Simulation summary

With r2SCAN, we obtain for Taᵢ in rutile titania in No. 136 (remark: the guest may have taken a host atom's site) a distance between Ta and its nearest neighbor O in the +5 charge state of 1.87 Å.
With r²SCAN+rVV10, we obtain for interstitial Ta in α-SnO in P4/nmm a distance between Ta and its nearest neighbor O in the +2 charge state of 1.95 Å and a distance between Ta and its nearest neighbor O in the 0 charge state of 1.98 Å.
Calculations on Ta_Al in YAG (yttrium aluminum garnet) in No. 230 (16a site, CN = 6 (O), d_avg = 1.92 Å) with r2SCAN yield a distance between Ta and its nearest neighbor O in the +1 charge state of 2.00 Å, a Ta dopant offset from the lattice site at q = +1 of 0.00 Å, a distance between Ta and its nearest neighbor O in the -1 charge state of 2.02 Å and a Ta dopant offset from the lattice site at q = -1 of 0.26 Å.
With r2SCAN, we obtain for Ta on Hf's site in HfZrO4 in P21 (an ordered alloy) a distance between Ta and its nearest neighbor O in the 0 charge state of 2.00 Å, a Ta dopant offset from the lattice site at q = 0 of 0.03 Å, a distance between Ta and its nearest neighbor O in the -1 charge state of 2.08 Å, a Ta dopant offset from the lattice site at q = -1 of 0.06 Å, a distance between Ta and its nearest neighbor O in the -2 charge state of 2.05 Å and a Ta dopant offset from the lattice site at q = -2 of 0.51 Å.
Calculations on Ta_Si in sinoite (disilicon dinitride oxide) with r2SCAN (remark: this charge state isn't settled) yield a distance between Ta and its nearest neighbor O in the +1 charge state of 1.86 Å, a Ta dopant offset from the lattice site at q = +1 of 0.12 Å, a distance between Ta and its nearest neighbor O in the 0 charge state of 1.89 Å, a Ta dopant offset from the lattice site at q = 0 of 0.24 Å, a distance between Ta and its nearest neighbor O in the -2 charge state of 1.82 Å and a Ta dopant offset from the lattice site at q = -2 of 0.70 Å.
Calculations on Ta on Zr's site in ZrO2 in Pca21 with HSE06 yield a distance between Ta and its nearest neighbor O in the +1 charge state of 1.91 Å, a Ta dopant offset from the lattice site at q = +1 of 0.02 Å, a distance between Ta and its nearest neighbor O in the 0 charge state of 2.01 Å, a Ta dopant offset from the lattice site at q = 0 of 0.04 Å, a distance between Ta and its nearest neighbor O in the -1 charge state of 2.11 Å and a Ta dopant offset from the lattice site at q = -1 of 0.07 Å.
With r2SCAN, we obtain for Ta_Ce in ceria (cerium(IV) oxide) in No. 225 (remark: this charge state isn't settled) a distance between Ta and its nearest neighbor O in the +2 charge state of 1.94 Å, a Ta dopant offset from the lattice site at q = +2 of 0.17 Å, a distance between Ta and its nearest neighbor O in the 0 charge state of 1.94 Å and a Ta dopant offset from the lattice site at q = 0 of 0.01 Å.
With HSE06, we obtain for Taᵢ in monoclinic hafnium dioxide in No. 14 a distance between Ta and its nearest neighbor O in the -1 charge state of 2.09 Å.
Calculations on Ta_Be in wurtzite beryllia in No. 186 with DD-RSH-CAM yield a distance between Ta and its nearest neighbor O in the 0 charge state of 1.95 Å, a Ta dopant offset from the lattice site at q = 0 of 0.31 Å, a distance between Ta and its nearest neighbor O in the -1 charge state of 2.00 Å, a Ta dopant offset from the lattice site at q = -1 of 0.56 Å, a distance between Ta and its nearest neighbor O in the -3 charge state of 1.99 Å and a Ta dopant offset from the lattice site at q = -3 of 0.45 Å.
Calculations on Ta_Ba in tetragonal perovskite barium titanium oxide with DD-RSH-CAM (remark: the perfect host is probably unstable at 0 K; this charge state isn't settled) yield a distance between Ta and its nearest neighbor O in the +3 charge state of 1.89 Å, a Ta dopant offset from the lattice site at q = +3 of 0.98 Å, a distance between Ta and its nearest neighbor O in the +2 charge state of 1.90 Å and a Ta dopant offset from the lattice site at q = +2 of 0.99 Å.
With r2SCAN, we obtain for Taᵢ in wurtzite zinc(II) oxide (remark: this charge state isn't settled) a distance between Ta and its nearest neighbor O in the +5 charge state of 1.95 Å.
Calculations on Taᵢ in corundum-type gallia with DD-RSH-CAM (remark: this charge state isn't settled) yield a distance between Ta and its nearest neighbor O in the +5 charge state of 1.85 Å, a distance between Ta and its nearest neighbor O in the +3 charge state of 1.90 Å and a distance between Ta and its nearest neighbor O in the +2 charge state of 2.05 Å.